Crystal, Symmetry, Case, Method, Remark, Result
CoZnTe2, No. 160, uniaxially strained by +1.5% along [1-100], PBE, -, density of states within about 0.2 eV of the Fermi energy 0.510 states/eV per atom; average v_F 3.627 10⁵ m/s; spin polarization near the Fermi level -9.15 %; maximum spin magnetic moment on a single atom 1.740 μB
Hf2SeTe3, No. 156, constrained to the Mo2SeTe3 lattice, PBE, -, density of states within about 0.2 eV of the Fermi energy 0.794 states/eV per atom
Sn2Ge5Pb, No. 160, -, PBEsol, -, density of states within about 0.2 eV of the Fermi energy 0.178 states/eV per atom
CsCl-type AuLi, No. 221, -, rVV10, -, density of states within about 0.2 eV of the Fermi energy 0.233 states/eV per atom; G_VRH 12.57 GPa; Young's modulus E in the Hill approximation 35.07 GPa; c11 57.82 GPa; c12 54.47 GPa; c44 34.28 GPa
ZnB4Ge, No. 47, constrained to the ZnB4Sn lattice, TPSS, -, density of states within about 0.2 eV of the Fermi energy 0.241 states/eV per atom
SnGe3, No. 160, uniaxially strained by -0.5% along [11-20], LDA, -, density of states within about 0.2 eV of the Fermi energy 0.040 states/eV per atom; strain energy E_s 0.204 meV/atom; σ_uniaxial (tensile > 0) -0.519 GPa
Si5C3Ge2, No. 119, -, PBEsol, -, density of states within about 0.2 eV of the Fermi energy 0.219 states/eV per atom
HfReS2Se2, -, 2D sheet, WC, -, density of states within about 0.2 eV of the Fermi energy 0.283 states/eV per atom
1T'-TaTe2, C2/m, +1% uniaxial strain along [100], LDA, -, density of states within about 0.2 eV of the Fermi energy 0.356 states/eV per atom
MnFePtNi, No. 47, -, PBEsol, not the ground state, density of states within about 0.2 eV of the Fermi energy 1.160 states/eV per atom; spin polarization near the Fermi level 25.78 %; maximum spin magnetic moment on a single atom 2.659 μB
HfVO4, No. 119, -, PBEsol, -, density of states within about 0.2 eV of the Fermi energy 0.553 states/eV per atom; spin polarization near the Fermi level 94.28 %; maximum spin magnetic moment on a single atom 0.996 μB
NbWS3Se, No. 156, -1.2% isotropic strain within the (0001) plane, rev-vdW-DF2, "doubtful: the average over energy may be far from the value at the Fermi level itself, and can even change the other way", density of states within about 0.2 eV of the Fermi energy 0.445 states/eV per atom